hcp Ru (101̄1)[12̄10] symmetric tilt grain boundary containing H, one solute atom per 0.66 nm² by r2SCAN (remark: only its sign was checked against measurements) -> effect of solute on work of separation, per solute atom, Rice-Wang (positive = cohesion-enhancing, negative = embrittling), ground-state solute site on either fracture surface -0.96 eV, change in ideal work of separation per area, solute in its most stable free-surface site on either side -0.23 J m⁻²
F segregant at the coincidence interface between Cu(111) and β-Si₃N₄(0001), one solute atom per 0.50 nm², matched at 9:1 surface cells, rotated by 0°, Si3N4 strained by -0.3% and -0.3% by PBEsol (remark: the same calculation in r2SCAN missed its lab check; an idealized interface, with no sites tried inside the Si3N4; the conductor would break within itself first; the fracture surfaces are metastable) -> Δ(2γ_int) per solute atom in the Rice-Wang model, solute on the Cu fracture surface (negative = embrittling) -0.54 eV